{"formula": "CoGe3Pd2Ti3", "sg": "Amm2", "xc": "revTPSS", "remark": "doubtful: it includes the strain energy of another functional's geometry", "formation energy referenced to the P31m phases of TiPdGe and TiCoGe [meV/atom]": 12.06}